Computed values

According to DD-PBE0 on HSE06 geometries, La on Zr's site next to a vacancy of O in monoclinic ZrO2 (P21/c) (charge +2, spin 1/2, on the O site with 3 Zr at a mean 2.09 Å, about C1 symmetry) has a N↑ − N↓ summed over all La atoms of 0.00 electrons, a N↑ − N↓ summed over all O atoms of 1.04 electrons and a N↑ − N↓ summed over all Zr atoms of -0.04 electrons.
At the r2SCAN on HSE06 geometries level, the complex formed by the O self-interstitial and La-site Zr in A-lanthanum(III) oxide (spin-1/2 center with charge 0, near-Cs symmetry) (remark: this charge is never the stable one) shows a N↑ − N↓ summed over all La atoms of 0.00 electrons, a N↑ − N↓ summed over all O atoms of 1.00 electrons and a N↑ − N↓ summed over all Zr atoms of 0.00 electrons.